compound	space group	functional	result
TiAlB4	P6/mmm, no. 191	DFT-r2SCAN	mass per unit volume 3.84 g/cc; atomization energy per atom 6.03 eV atom⁻¹; electronic DOS g(EF) 0.279 per eV per atom
Lu5Rh3	P63/mcm, no. 193	DFT-PBE	mass per unit volume 11.18 g/cc; decomposition energy ΔEd (compound minus competing phases) -1 meV per atom; atomization energy per atom 5.50 eV atom⁻¹; electronic DOS g(EF) 0.86 per eV per atom